First-principles data

DFT (r2SCAN) gives CaZn3S2Se2 [Amm2, #38] a volume per atom of 22.7 A^3/atom.

OFR2 gives titanium tin nitride (Ti2SnN) [R3m, #160] a volume per atom of 14.1 A^3/atom.

DFT (r2SCAN) gives Hf3C2N [P-3m1, #164] a volume per atom of 12.2 A^3/atom.

hybrid DFT (HSE06) predicts that Cd4Zn2Se2Te3S [P1] has a volume per atom of 29.2 A^3/atom.

hybrid DFT (HSE06) predicts that intermetallic Ta10MoW [C2/m, #12] has a volume per atom of 17.6 A^3/atom.

DFT (r2SCAN) gives intermetallic Sr2ZnIn3 [Cm, #8] a volume per atom of 28.1 A^3/atom.

DFT (r2SCAN) gives NaLiGa2Se4 [I-4] a volume per atom of 25.2 A^3/atom.

DFT (r2SCAN) predicts that lutetium scandium gallium sulfide (LuScGa4S8) [C2/m, #12] has a volume per atom of 20.6 A^3/atom.